crystal  symmetry  system  functional  remark  result
(11-20) Pb<sub>2</sub>SnSe<sub>3</sub> surface  P-3m1, no. 164  8.5 Å slab  HSE06  -  CBM depth below vacuum 3.51 eV
K<sub>3</sub>Au<sub>3</sub>Sb<sub>2</sub>  R-3m, no. 166  point defect Ba<sub>K</sub> (14-fold site), 1 in every 12 substituted  PBEsol  -  a 6.143 angstrom; unit-cell edge length c 21.61 angstrom; avg. dopant–NN distance (14 neighbors) 3.640 angstrom; per-atom volume change ΔV/V<sub>0</sub> -0.626 %
HfSiC<sub>2</sub>  P3m1, no. 156  -  PBEsol  -  a 3.305 angstrom; unit-cell edge length c 10.95 angstrom; volumetric mass density 7.391 g/cc; average nearest-neighbor distance 1.972 angstrom; separation of the closest pair of atoms 1.849 angstrom
spinel CdCr<sub>2</sub>S<sub>4</sub>  Fd-3m, no. 227  point defect Co<sub>Cr</sub>, 25% Co substitution  LAK  -  net magnetic moment of the simulation cell (spin only) 9 μB; largest local spin magnetic moment μ<sub>spin</sub> 3.003 μB
ZrV2N3  P-3m1  (10-10) surface, 7.8 Å film  PBEsol  -  WF 4.39 eV
As2Se3  P21/c  sheet, 2 layers  PBE+D3(BJ)  -  CBM depth below vacuum 3.98 eV
(100) MgSiO<sub>3</sub> surface  C2/m, no. 12  18.8 Å slab  revPBE  -  CBM depth below vacuum 3.06 eV
ordered Zn<sub>0.5</sub>Cd<sub>0.5</sub>GeAs<sub>2</sub>  I-4, no. 82  -  PBEsol  -  volumetric mass density 5.453 g/cc; average nearest-neighbor distance 2.467 angstrom; a 5.796 angstrom; unit-cell edge length c 11.29 angstrom; average distance from Cd to its 4 nearest neighbors 2.594 angstrom; average distance from Zn to its 4 nearest neighbors 2.460 angstrom
In4P3As  Cm  -  PET-MAD-S 1.6 (machine-learned potential)  without LO-TO splitting  highest optical phonon frequency at Γ 314 cm^-1
BiSbS<sub>3</sub>  R3m, no. 160  2D form, layer number N = 1  HSE06  doubtful  VBM depth below vacuum 6.44 eV
AsFe<sub>2</sub>SbO<sub>6</sub>  R3m, no. 160  neutral point defect V<sub>Fe</sub> (6-fold site), 30-site supercell, all Δμ = 0 relative to the elemental phases  PBE  -  E<sub>form</sub> 3.96 eV
MnCoS<sub>2</sub>  R-3m, no. 166  -  MACE-MPA-0 (machine-learned potential)  -  elastic modulus C<sub>44</sub> 38.51 GPa; Poisson's ratio ν<sub>H</sub> in the Hill approximation 0.315; polycrystalline P-wave velocity 5.088 km s⁻¹; transverse wave speed c<sub>T</sub> in a polycrystalline solid 2.644 km s⁻¹; θ<sub>D</sub> from elastic constants 358.4 K
GaSiGe2  P1  neutral Ga vacancy (next to 3 Ga, 4 Ge and 3 Si), 32-atom cell  LDA  -  electronic DOS in a window of about ±0.4 eV centered on the Fermi energy 0.380 states/eV per atom
Cd3SSeTe  P3m1  (11-20) facet, 8.7 Å thick film  revPBE  -  VBM depth below vacuum 5.48 eV
(010) TaW surface  Cmmm, no. 65  9.3 Å slab  PBE  -  WF 4.76 eV
TiPdSi2  Pmn21  -  PBEsol  -  ΔE<sub>f</sub> -0.61 eV/atom
Mg4SSe2Te  Cm  neutral Li interstitial, 32-atom cell  r²SCAN  -  maximum change in position of a host atom 0.184 angstrom
BaB<sub>2</sub>S<sub>4</sub>  Cc, no. 9  neutral point defect B<sub>i</sub>, 28-site supercell, all Δμ = 0 relative to the elemental phases  optB88-vdW  doubtful: it includes the strain energy of another functional's geometry  E<sub>form</sub> 2.83 eV
SnGeC2  -  sheet  PBE  -  in-plane ⟨Y<sub>2D</sub>⟩ 116.1 N/m
(010) CoTe<sub>2</sub> surface  Pnnm, no. 58  18.6 Å slab  PBEsol  -  average nearest-neighbor distance 2.492 angstrom; film thickness measured between the outermost atomic centers 17.38 angstrom; separation of the closest pair of atoms 2.391 angstrom
GaAlO3  Cm  Cl substituting for O (next to 1 Al and 2 Ga), 1 in 18  PBE  -  a 12.61 angstrom; unit-cell parameter b 3.038 angstrom; unit-cell edge length c 5.855 angstrom; avg. dopant–NN distance (3 neighbors) 2.285 angstrom; per-atom volume change ΔV/V<sub>0</sub> 5.589 %
AlCu  R-3m, no. 166  point defect Mn<sub>Cu</sub>, 1 in every 16 substituted  PET-OMat-S (machine-learned potential)  -  substitutional energy 0.12 eV
NaBO<sub>2</sub>  P2<sub>1</sub>/c, no. 14  -  SevenNet-l3i5 (machine-learned potential)  -  Hill-averaged shear modulus G<sub>H</sub> 18.17 GPa; Young's modulus E in the Hill approximation 46.98 GPa; highest Γ-point phonon frequency of the simulation cell 1408 cm^-1; Poisson's ratio ν<sub>H</sub> in the Hill approximation 0.293; polycrystalline P-wave velocity 5.551 km s⁻¹; transverse wave speed c<sub>T</sub> in a polycrystalline solid 3.006 km s⁻¹
Hf2ZrS6  C2/m  sheet, 1 layer  PBE0@PBE  -  CBM depth below vacuum 4.50 eV